Computed values

Formula & Symmetry & System & Method & Remark & Substitution energy [eV] \\
\hline
iridium platinum silicide (IrPt$_3$Si$_4$) & Pm, No. 6 & In atom occupying a Si lattice site (site 4 of 4), 1 in 16 & DFT (PBE) & - & 1.04 \\
V$_3$Co intermetallic & Pm$\bar{3}$n, No. 223 & Mn atom occupying a Co lattice site, 1 in 8 & SevenNet-l3i5 (machine-learned potential) & - & -0.09 \\
Mo & - & substitutional Mn, 1 in 32 & DFT (PBE) & doubtful & 0.39 \\
In$_3$P$_2$As & P3m1, No. 156 & Ru atom occupying an In lattice site (next to 1 As and 3 P), 1 in 12 & PET-OMat-S+D3(BJ) (machine-learned potential) & - & 1.66 \\
HgMgSeTe & R3m, No. 160 & P atom occupying a Se lattice site, 1 in 7 & r2SCAN meta-GGA & - & 1.99 \\
MoWTe$_2$SSe & P1, No. 1 & Sn atom occupying a Mo lattice site (site 2 of 2), 1 in 4 & SevenNet-0+D3(BJ) (machine-learned potential) & - & 1.49 \\
AlGa$_2$As$_2$Sb & Pmn2$_1$, No. 31 & P atom occupying a Sb lattice site, 1 in 4 & PET-OMAD-S (machine-learned potential) & - & -0.55 \\
α2-AlTi$_3$ & - & Zn atom occupying an Al lattice site, 1 in 6 & DFT-LDA & doubtful: it includes the strain energy of another functional's geometry & 0.74 \\
manganese selenide (MnSe) & R$\bar{3}$m, No. 166 & I atom occupying a Se lattice site, 1 in 14 & MACE-MPA-0 (machine-learned potential) & - & 0.96 \\
lead cadmium sulfide (PbCdS$_2$) & R$\bar{3}$m, No. 166 & Sb atom occupying a Pb lattice site, 1 in 7 & DFT (PBE) & doubtful: it includes the strain energy of another functional's geometry & 1.54 \\
cuprite (Cu$_2$O) & - & Cd atom occupying a Cu lattice site, 1 in 16 & r2SCAN meta-GGA & doubtful: it includes the strain energy of another functional's geometry & 0.53 \\
demicheleite-(I) (BiSI) & Pnma, No. 62 & Te atom occupying an I lattice site, 1 in 8 & r²SCAN+D3(BJ) & - & 1.83 \\
cesium manganese phosphide (CsMn$_2$P$_2$) & I4/mmm, No. 139 & Ba atom occupying a Cs lattice site, 1 in 5 & r2SCAN meta-GGA & doubtful: it includes the strain energy of another functional's geometry & -0.79 \\
YAl2Ge2 & P-3m1 & Sb substituting for Ge, 1 in 12 & PET-OMAD-S (machine-learned potential) & - & 0.66 \\
PdNi5 & C2/m & Co substituting for Ni (next to 9 Ni and 3 Pd), 1 in 30 & PET-OMat-S (machine-learned potential) & - & 0.03 \\
W4Ge3Si5 & Amm2 & As substituting for Ge (site 2 of 3), 1 in 6 & r2SCAN meta-GGA & - & 0.44 \\
ordered AlP$_{0.5}$As$_{0.5}$ & P$\bar{4}$m2, No. 115 & Te atom occupying a P lattice site, 1 in 8 & SevenNet-l3i5 (machine-learned potential) & - & 0.60 \\
Be4Te3Se & P-43m & Bi substituting for Te, 1 in 12 & r²SCAN+D4 & doubtful: it includes the strain energy of another functional's geometry & 2.60 \\
alpha-Si$_3$N$_4$ & P31c, No. 159 & Ce atom occupying a Si lattice site (site 2 of 2), 1 in 12 & PET-OMat-S (machine-learned potential) & - & 2.30 \\
scandium aluminum indium oxide (ScAlIn$_2$O$_6$) & R3, No. 146 & Zn atom occupying an Al lattice site, 1 in 4 & DFT (PBE) & doubtful: it includes the strain energy of another functional's geometry & 5.55 \\
Ge7Si3 & Cm & Al substituting for Si (site 2 of 3), 1 in 9 & DFT (PBEsol) & doubtful: it includes the strain energy of another functional's geometry & 0.34 \\
hexagonal Laves phase Al$_2$Zr & - & Zn atom occupying an Al lattice site (site 1 of 2), 1 in 24 & r2SCAN meta-GGA & - & 0.10 \\
Al5PAs2Sb2 & P1 & Ge substituting for As (site 1 of 2), 1 in 6 & PET-OMat-S (machine-learned potential) & - & 1.34 \\
Ga$_7$AsSb$_6$ & Cm, No. 8 & P atom occupying a Sb lattice site (site 3 of 6), 1 in 18 & r2SCAN meta-GGA & - & -0.31 \\